{"compound": "Si3Ge (P-4m2) doped with sulfur to 7.5×10²⁰ cm⁻³ (2.08% of the silicon sites)", "system": "ordered alloy host, neutral dopants in a periodic supercell, site with 2 Si and 2 Ge neighbors, lattice fixed at undoped r2SCAN values, C_2v site, without spin-orbit coupling", "method": "r²SCAN", "remark": "not checked against measurements; another form is close in energy, and other methods may prefer it; its carriers are neither clearly free nor bound", "conduction valley energy at k = 0.33·Z (from Γ) relative to the CBM in the undoped host [eV]": 0.189}
{"compound": "Si3Ge (P-4m2) with Be on 6.25% of the Ge sites (7.5×10²⁰ cm⁻³)", "system": "ordered alloy, periodic array of neutral dopants, at the undoped r2SCAN lattice, no spin-orbit coupling", "method": "TASK on r2SCAN geometries", "remark": "not checked against measurements", "conduction valley energy at k = 0.33·Z (from Γ) relative to the CBM in the undoped host [eV]": 0.254, "doped-minus-undoped energy of the conduction valley at 0.33 of the way from Γ to Z relative to the conduction band edge [eV]": -0.029}